First-principles data

* beta-germanium nitride (P6₃/m), +2% biaxial strain in the (0001) plane: DFT-PBE lattice strain Δd/d0 of the (0001) planes -0.825 %
* Mg₄Zn₃O₇ (R-3m), +1.5% uniaxial strain along [1-100]: DFT-PBEsol cell volume per atom 9.6 Å³ per atom
* GeSiO₄ (P2₁/c), +1% uniaxial strain along [001]: DFT-PBE maximum distance from Si to its first-shell neighbors 1.875 Å, average lateral strain -0.253 %
* W3Mo5N8 (Pmm2), Pmm2 order with 31% unlike pairs: r2SCAN+SOC (remark: doubtful: it includes the strain energy of another functional's geometry) formation energy per atom -0.45 eV atom⁻¹